Computed values

compound; symmetry; method; colour CIELAB (L*); colour CIELAB (a*); colour CIELAB (b*); colour CIELAB (C*)
La2PdCu6Al3; P2/m; r2SCAN; 76; 5; 1; 5
Mg5Ag6Ga; Immm; r2SCAN; 87; -2; -5; 5
RhAuAl2; Cm; r2SCAN; 75; 1; 1; 2
CaRuGa4; Pmma; r2SCAN; 76; -2; -3; 4